## Sc2In in P63/mmc, neutral In vacancy, 36-atom cell, Sc-rich
DFT-PBE results
formation energy: 0.97 eV

## ordered Al₁.₅Ga₀.₅O₃ in No. 146, neutral O monovacancy (site 1 of 2), 40-site supercell, all Δμ = 0 relative to the elemental phases
SevenNet-0+D3(BJ) (machine-learned potential) results
formation energy: 6.19 eV

## Ti4Pt3NiSi8 in Pm, neutral Ti vacancy (next to 2 Pt and 6 Si), 32-atom cell, from the pure elements
DFT-PBE results
formation energy: 1.92 eV

## dicopper sulfate in No. 70, neutral O monovacancy, 28-site supercell, all Δμ = 0 relative to the elemental phases
MACE-MPA-0+D3(BJ) (machine-learned potential) results
formation energy: 2.88 eV

## orthorhombic platinum monosilicide in No. 62, neutral Si monovacancy, 32-atom cell, Si-rich growth conditions
PET-MAD-S 1.6 (machine-learned potential) results
formation energy: 0.90 eV

## CoFe in P4/mmm, neutral Fe vacancy, under -3.6% of biaxial strain in the (001) plane, 32-atom cell, Co-rich
PET-OMat-S (machine-learned potential) results
formation energy: 1.58 eV

## Si3GeO8 in Cmmm, neutral Si vacancy (site 1 of 2), 24-atom cell, from the pure elements
DFT-r2SCAN results
formation energy: 14.99 eV

## MoSiC₂ in No. 186, neutral C self-interstitial, 32-site supercell, all Δμ = 0 relative to the elemental phases
DFT-PBE results
remark: doubtful: it includes the strain energy of another functional's geometry
formation energy: 2.45 eV

## aluminium orthophosphate in No. 82, neutral Al monovacancy, -1% biaxial (001) strain, 30-atom supercell, elemental reference states
DFT (LDA) results
remark: doubtful: it includes the strain energy of another functional's geometry
formation energy: 14.14 eV

## ordered Sr₀.₅Ca₀.₅F₂ in No. 123, neutral Sr monovacancy, 48-site supercell, all Δμ = 0 relative to the elemental phases
DFT-PBEsol results
formation energy: 13.81 eV

## ordered Ga₀.₇₅Al₀.₂₅As in No. 38, neutral As-on-Al antisite defect, 32-site supercell, all Δμ = 0 relative to the elemental phases
DFT-PBE results
formation energy: 2.22 eV

## CdZn₃S₂Se₂ in No. 156, neutral Cd monovacancy, 32-site supercell, all Δμ = 0 relative to the elemental phases
PBE+D3(BJ) results
remark: doubtful: it includes the strain energy of another functional's geometry
formation energy: 2.16 eV

## Ga₄Al₂N₃P₃ in No. 156, neutral P-on-N antisite defect (site 1 of 3), 36-site supercell, all Δμ = 0 relative to the elemental phases
DFT-PBE results
formation energy: 0.16 eV

## GaAl₅N₆ in No. 157, neutral N monovacancy (site 3 of 3), 36-site supercell, all Δμ = 0 relative to the elemental phases
SevenNet-0 (machine-learned potential) results
formation energy: 5.29 eV

## RuNiGe4 in R-3m, neutral Ru-on-Ni antisite, 24-atom cell, from the pure elements
DFT-PBE results
formation energy: 0.46 eV

## Ge4Si in I-4m2, neutral Ge vacancy (site 2 of 5), 50-atom cell, Si-rich
optB88-vdW results
remark: doubtful: it includes the strain energy of another functional's geometry
formation energy: 2.37 eV

## monoclinic caesium dihydrogen phosphate in No. 11, neutral O monovacancy (site 1 of 3), 32-site supercell, all Δμ = 0 relative to the elemental phases
SevenNet-l3i5+D3(BJ) (machine-learned potential) results
formation energy: 3.38 eV

## Ga₅AlN₅P in No. 146, neutral N monovacancy (site 3 of 3), 24-site supercell, all Δμ = 0 relative to the elemental phases
MACE-MPA-0 (machine-learned potential) results
formation energy: 2.80 eV

## CaCu5-type YNi₅, neutral Y-on-Ni antisite defect (6-fold site), 36-atom cell, Ni-rich growth conditions
SevenNet-0 (machine-learned potential) results
formation energy: 3.26 eV

## alpha-cristobalite SiO2 in P41212, neutral He interstitial, 24-atom cell, Si-rich
DFT-PBEsol results
formation energy: 0.21 eV

## WSSe in No. 187, neutral Se-on-S antisite defect, 24-site supercell, all Δμ = 0 relative to the elemental phases
optB88-vdW results
remark: doubtful: it includes the strain energy of another functional's geometry
formation energy: 0.83 eV

## TaW₂C₃ in No. 187, neutral C monovacancy (next to 6 W), 24-site supercell, all Δμ = 0 relative to the elemental phases
DFT-r2SCAN results
formation energy: 2.15 eV

## silver tantalate in No. 167, neutral H at an interstitial site, 30-site supercell, all Δμ = 0 relative to the elemental phases
PET-OMAD-S (machine-learned potential) results
formation energy: 0.29 eV

## ordered Ge₀.₇₅Si₀.₂₅ in No. 8, neutral Ge monovacancy (site 3 of 9), 36-atom cell, Ge-rich growth conditions
DFT-r2SCAN results
remark: doubtful: it includes the strain energy of another functional's geometry
formation energy: 3.61 eV

## antifluorite dirhodium phosphide, neutral Rh-on-P antisite defect, 24-atom cell, Rh-rich growth conditions
DFT (LDA) results
remark: doubtful: it includes the strain energy of another functional's geometry
formation energy: 2.65 eV

## SnGeSi₄N₈ in No. 160, neutral N monovacancy (next to 3 Si and 1 Sn), 28-site supercell, all Δμ = 0 relative to the elemental phases
DFT-PBE results
formation energy: 2.65 eV

## Ga₂AlAs₃ in No. 156, neutral As-on-Al antisite defect, 24-site supercell, all Δμ = 0 relative to the elemental phases
DFT-PBEsol results
formation energy: 2.14 eV

## rutile-type ruthenia, neutral C at an interstitial site, 24-atom cell, Ru-rich growth conditions
DFT-PBE results
remark: doubtful: it includes the strain energy of another functional's geometry
formation energy: 3.69 eV

## NbW₂ in No. 139, neutral W monovacancy, 27-atom cell, W-rich growth conditions
PET-OMAD-S (machine-learned potential) results
formation energy: 3.59 eV

## AuSn₄ in No. 15, neutral H at an interstitial site, 30-site supercell, all Δμ = 0 relative to the elemental phases
DFT-PBE results
remark: doubtful: it includes the strain energy of another functional's geometry
formation energy: 0.86 eV

## CdZnSeTe in No. 8, neutral Zn monovacancy, 32-atom supercell, +2.25% in-plane biaxial strain, (112̄0)-oriented in the ordered crystal's frame, pure-element reservoirs
PET-OMat-S (machine-learned potential) results
formation energy: 2.44 eV

## ordered Hf₀.₂₅Zr₀.₇₅O₂ in No. 38, neutral Zr monovacancy (site 1 of 2), 24-site supercell, all Δμ = 0 relative to the elemental phases
DFT-PBEsol results
formation energy: 16.49 eV